Calculated properties

Calculations on a neutral P-on-As antisite (next to 3 Ga and 1 In) in In3Ga2P2As3 (Cm) (30-atom cell) with HSE06 yield a mean outward relaxation of the nearest neighbours around the defect of -0.064 angstrom and a largest atomic shift in the host crystal of 0.067 angstrom. Calculations on a NbGe(0 0 1) slab (P213, No. 198) (15.3 Å thin film) with r2SCAN yield an electron work function of 4.1 eV. With r2SCAN, we obtain for an AgMnBr3(0 1 0) slab (C2/m, No. 12) (12.2 Å thin film) a magnetic moment per atom of 1.0 μB per atom. With LDA, we obtain for Sn replacing Sb in TiNiSb (F-43m, No. 216) (sublattice concentration 1/8) a near-Fermi-level density of states (DOS, window half-width ≈ 0.4 eV) of 1.270 states/eV per atom. With r²SCAN+D3(BJ), we obtain for TeSe2 (C2/m, No. 12) an electron effective mass of 0.19 m_e. Calculations on Cr substituting for W (next to 6 Te) in W2STe3 (P-3m1) (1 in 12) with r²SCAN+rVV10 yield a cell parameter a of 3.435 angstrom, a cell parameter along the c axis of 27.59 angstrom, an average nearest-neighbor distance at the 6-coordinate dopant site of 2.627 angstrom and a volume change per atom of -0.486 %. With optPBE-vdW, we obtain for a neutral Hg self-interstitial in MgHg6Te7 (Cm, No. 8) (42-atom host supercell, chemical potentials taken from the elemental phases) (remark: doubtful: it includes the strain energy of another functional's geometry) a defect formation enthalpy ΔHf of 1.5 eV. Calculations on the (110) surface of Ti2NbSb (P4/mmm) (9.7 Å film) with PBEsol yield a near-Fermi-level density of states (DOS, window half-width ≈ 0.2 eV) of 0.968 states/eV per atom. With PET-MAD-S 1.6 (machine-learned potential), we obtain for Sn2Pb3Se5S (C2/m, No. 12) an E_form of -0.5 eV/atom. Calculations on WMo4Se10 (Cm, No. 8) with r²SCAN+D3(BJ) yield an E_form of -0.7 eV/atom. With HSE06, we obtain for Sb replacing Se in BaYAgSSe2 (Cmcm, No. 63) (sublattice concentration 1/12) (remark: doubtful) a calculated largest gap near EF of 1.119 eV, a total spin magnetic moment of the cell of 1 μB and a largest on-site spin moment of 0.299 μB. With r2SCAN, we obtain for Ag3SnSe3 (R-3, No. 148) a cell parameter a of 7.307 angstrom and a cell parameter along the c axis of 21.60 angstrom. With PBEsol, we obtain for Cs2Rb4Au6SbAs3 (Pm, No. 6) (remark: doubtful) a mh* (harmonic average over directions) of 0.562 m_e. With MACE-MPA-0 (machine-learned potential), we obtain for Cu2CdGeSeS3 (Cm, No. 8) an E_form of -0.4 eV/atom. Calculations on CaScTiPt2 (I-4m2, No. 119) with HSE06 (remark: doubtful: it includes the strain energy of another functional's geometry) yield an E_form of -1.0 eV/atom. With r²SCAN+SOC, we obtain for a MgHf2Ir3(1 0 1) slab (P4/mmm, No. 123) (9.0 Å thin film) an electron work function of 3.7 eV. Calculations on a Mg3TiNi4(1 1 0) slab (P4/mmm, No. 123) (8.4 Å thin film) with HSE06 yield a calculated band-gap energy of 0.0 eV. With r2SCAN, we obtain for a neutral Sc vacancy defect in ScHfPt4In2 (P-6m2, No. 187) (32-atom host supercell, chemical potentials taken from the elemental phases) a defect formation enthalpy ΔHf of 4.4 eV. Calculations on a neutral Pb vacancy in PbCd2STe2 (P3m1) (24-atom cell, from the pure elements) with r²SCAN+rVV10 (remark: doubtful: it relaxed to a cell whose proportions differ from the given one's by over 8%) yield a defect formation enthalpy ΔHf of 2.5 eV. Calculations on a PuOsB4(0 1 0) slab (Cmmm, No. 65) (9.4 Å thin film) with HSE06 (remark: not the ground state) yield a magnetic moment per atom of 0.7 μB per atom. Calculations on a Sr2CuP2O8(0 0 1) slab (C2/m, No. 12) (6.3 Å thin film) with r2SCAN (remark: not the ground state) yield a largest on-site spin moment of 0.692 μB. With PBEsol+DMFT, we obtain for Ni35Si (P-6m2) a largest long-lived d-shell local moment in the paramagnetic state of 0.334 μB and a largest instantaneous d-shell magnetic moment of 1.044 μB. With PBEsol, we obtain for Pd replacing Cu in ScNiCu (I4mm, No. 107) (sublattice concentration 1/9) a near-Fermi-level density of states (DOS, window half-width ≈ 0.4 eV) of 0.705 states/eV per atom. With r²SCAN+SOC, we obtain for a neutral Rh self-interstitial in SrRh6SiAs3 (P-6m2, No. 187) (33 atoms/cell) a near-Fermi-level density of states (DOS, window half-width ≈ 0.4 eV) of 0.413 states/eV per atom. Calculations on a sheet of In2SeS (Pmn21) (1 layer) with r²SCAN+D3(BJ) yield a CBM depth below vacuum of 4.3 eV. With PBEsol, we obtain for SrZnOTe (P63mc, No. 186) an ε(0) of 12. Calculations on Co5CuGa4 (P4/mmm, No. 123) with HSE06 yield a magnetic moment per atom of 0.6 μB per atom. Calculations on a CaMg5As4(11-20) slab (P-3m1, No. 164) (8.6 Å thin film) with HSE06 yield an average nearest-neighbor distance of 2.654 angstrom, a vertical distance between the film's topmost and bottommost nuclei of 6.784 angstrom and a minimum interatomic distance of 2.589 angstrom. With MACE-MPA-0 (machine-learned potential), we obtain for Ag3Al4 (R-3m, No. 166) an E_form of 0.0 eV/atom. Calculations on the (11-20) surface of MgCdZn2Te4 (P3m1) (4.4 Å film) with r2SCAN yield a calculated minimum direct energy gap of 3.051 eV. Calculations on vanadium replacing Pt in A15 Nb3Pt (sublattice concentration 1/8) with PBEsol yield a near-Fermi-level density of states (DOS, window half-width ≈ 0.4 eV) of 0.995 states/eV per atom. With HSE06, we obtain for a neutral Ni vacancy defect (next to 4 Fe and 8 Ni) in FePd2Ni5 (I4/mmm, No. 139) (32 atoms/cell) (remark: doubtful: the run may have ended in a false, metastable or unconverged electronic or spin state) a near-Fermi-level density of states (DOS, window half-width ≈ 0.4 eV) of 0.330 states/eV per atom, a spin polarization ratio near the Fermi energy of -25.91 %, a total spin magnetic moment of the cell of 31.41 μB and a largest on-site spin moment of 3.459 μB.